Calculated properties

r2SCAN+rVV10 run on amorphous Al2O3 with 7.2 OH per nm², carrying the product of Mo(cht)(CO)3 → Mo(cht)(CO)2* + CO, H2 adsorbed, 1.11 nm² supercell (remark: one patch of a glass that a learned potential made; the slab has a lower form) finished: interatomic distance of the closest molecule–surface hydrogen–hydrogen pair = 2.24 Å, total Bader charge of the adsorbed molecule = 0.00 e
r2SCAN+rVV10 run on methylated amorphous SiO₂ as a model for SiOCH, with 2.8 Si–CH₃ nm⁻² and 1.4 OH nm⁻², dicarbonyl(cyclopentadienyl)(ethyl)ruthenium adsorbed on a full inhibitor layer of bis(dimethylamino)dimethylsilane (bound by SiMe2(NMe2)2 + H* → SiC4H12N* + C2H7N; 0.7 per nm²), 1.45 nm² supercell (remark: one patch of a glass that a learned potential made; the slab may have a lower form) finished: interatomic distance of the closest molecule–surface hydrogen–hydrogen pair = 2.21 Å, z(Ru, precursor) − z(top heavy atom, undisturbed layer) = 0.5 Å, total Bader charge of the adsorbed molecule = 0.00 e
r2SCAN+rVV10 run on native copper oxide modeled as Cu₂O(100) with 5.6 bridging OH nm⁻², tetrakis(dimethylamido)hafnium adsorbed on a full inhibitor layer of ethanol (bound by EtOH + OH* → C2H5O* + H2O; 5.6 per nm²), less one molecule per cell,, 1.43 nm² supercell finished: interatomic distance of the closest molecule–surface hydrogen–hydrogen pair = 2.16 Å, z(Hf, precursor) − z(top heavy atom, undisturbed layer) = 3.6 Å, total Bader charge of the adsorbed molecule = 0.01 e
r2SCAN+rVV10 run on a-Si₃N₄ surface bearing 4.3 NH₂ groups and 4.3 NH groups per nm², tetrakis(dimethylamido)molybdenum adsorbed, 1.16 nm² supercell (remark: one patch of a glass that a learned potential made; the reference surface relaxed to a lower form; the slab has a lower form) finished: interatomic distance of the closest molecule–surface hydrogen–hydrogen pair = 2.00 Å, total Bader charge of the adsorbed molecule = -0.01 e
r2SCAN+rVV10 run on NH/TiN(111) (1 ML, adsorbed at the next-layer N sites), H2 adsorbed, 0.93 nm² supercell finished: interatomic distance of the closest molecule–surface hydrogen–hydrogen pair = 2.31 Å, total Bader charge of the adsorbed molecule = 0.00 e
r2SCAN+rVV10 run on Si(100)-(2×1), with one H on each dimer atom, bis(cyclopentadienyl)dihydridomolybdenum adsorbed, 1.18 nm² cell finished: interatomic distance of the closest molecule–surface hydrogen–hydrogen pair = 2.47 Å
r2SCAN+rVV10 run on (3 NH₂ + 1 NH₃) per 4 top Al atoms on AlN(0001), dimethylbis(methylcyclopentadienyl)hafnium adsorbed, 1.00 nm² supercell (remark: the polar slab has an unscreened field) finished: interatomic distance of the closest molecule–surface hydrogen–hydrogen pair = 2.07 Å, total Bader charge of the adsorbed molecule = 0.00 e
r2SCAN+rVV10 run on hydroxylated monoclinic ZrO2(-111), with 4.5 bridging OH per nm², carrying the product of MoCl5 → MoCl4* + Cl*, H2 adsorbed, 1.33 nm² supercell (remark: the precursor's own reaction is doubtful; the reference surface relaxed to a lower form) finished: interatomic distance of the closest molecule–surface hydrogen–hydrogen pair = 2.13 Å, total Bader charge of the adsorbed molecule = 0.00 e